Ge2TeSeS2 (space group P1) / r²SCAN+rVV10 / net magnetic moment μ 0.00 μ_B/atom
SmNi₂Sb₂ (space group P4/nmm, no. 129) / r2SCAN (remark: 4f moments left out) / net magnetic moment μ 0.00 μ_B/atom
RbLaBe₄N₄ (space group P4/nbm, no. 125) / r2SCAN / net magnetic moment μ 0.00 μ_B/atom
Ti₆CN₆ (space group R3̄, no. 148) / r2SCAN / net magnetic moment μ 0.00 μ_B/atom
Ni2Pt4Al2H (space group Pm) / r2SCAN / net magnetic moment μ 0.00 μ_B/atom
Li₂PbZnO₄ (space group P2/m, no. 10) / r²SCAN+rVV10 / net magnetic moment μ 0.00 μ_B/atom
Hf₂Bi (space group I4/mmm, no. 139) / r²SCAN+rVV10 / net magnetic moment μ 0.00 μ_B/atom
PdSb2F14 (space group P-1) / r²SCAN+rVV10 / net magnetic moment μ 0.00 μ_B/atom